compound; space group; case; method; remark; result
LaTiO3; C2/m; (001) surface, 11.7 Å film; OFR2; doubtful: it includes the strain energy of another functional's geometry; surface energy 1.50 J/m²
ScRhCuAl; F-43m; (110) surface, 8.7 Å film; HISS; -; calculated band gap 0.00 eV